## bare Mo(110) versus amorphous SiO2 with 4.1 OH per nm², initial uptake of MoCl5 after the inhibitor benzenethiol (100 Pa; a full layer wherever it stays), precursor at 10 Pa
transition-state theory on r2SCAN+rVV10 (no better than guessing on published processes) results
remark: this method missed its lab check on sticking probabilities; first steps on ideal surfaces, not a film's selectivity; one patch of a glass that a learned potential made; the slab has a lower form; this approach missed its lab check on selectivity; uptake on Mo(110) may be too high; uptake on SiO2 may be too low
log10 of the uptake selectivity for Mo(110) over SiO2 (ratio of rates) at 250 °C: 1.0
log10 of the uptake selectivity for Mo(110) over SiO2 (ratio of rates) at 400 °C: 1.8
log10 of the uptake selectivity for Mo(110) over SiO2 (ratio of rates) at 550 °C: 2.2